Simulation summary

formula  space group  functional  lowest E_f (antisite pair) [eV]
CaMg2Bi2  P-3m1  r²SCAN+rVV10  1.38
Ag3NbTe4  #215  r²SCAN+rVV10  2.41
full-Heusler Co2HfSn  -  r2SCAN  2.53
KIrTe2  R-3m  r²SCAN+rVV10  3.49
silver thioarsenate (Ag3AsS4)  #31  r2SCAN  2.64
YAgTe2  #113  r²SCAN+rVV10  1.01
Ag3TaTe4  #215  r²SCAN+rVV10  2.52
Ru2FeSn  #225  r2SCAN  1.09
SrCuScTe3  Cmcm  r²SCAN+rVV10  1.85
Sc3Mn3SiAs2  #189  r2SCAN  0.89